Calculated properties

| Formula | Symmetry | Case | Method | Result |
|---|---|---|---|---|
| CsAlSeS | Ama2 | [001] axis strained uniaxially by -0.5% | r²SCAN | largest Cs–ligand distance in the first coordination shell 4.365 angstrom; average strain perpendicular to the loading direction 0.130 % |
| Cs2Cd2SPo2 | C2/m | +3% uniaxial strain along [001] | HSE06 | largest Cs–ligand distance in the first coordination shell 3.456 angstrom; average strain perpendicular to the loading direction -0.720 % |
| CsK4H5 | C2/m | (001)-plane biaxial strain: -1% | r²SCAN | largest Cs–ligand distance in the first coordination shell 3.058 angstrom; strain along the (001) plane normal 0.527 % |
| CsC2O2 | C2/m | [010] axis strained uniaxially by -1.2% | r²SCAN | largest Cs–ligand distance in the first coordination shell 3.181 angstrom; average strain perpendicular to the loading direction 0.553 % |
| Cs3RbBr4 | Cmmm | - | r²SCAN | largest Cs–ligand distance in the first coordination shell 3.688 angstrom |
| Cs2Sn2Cl5I | Amm2 | -1% biaxial strain in the (001) plane | HSE06 | largest Cs–ligand distance in the first coordination shell 3.932 angstrom; strain along the (001) plane normal 0.564 % |
| CsInBr3 | Imm2 | - | r²SCAN | largest Cs–ligand distance in the first coordination shell 3.895 angstrom |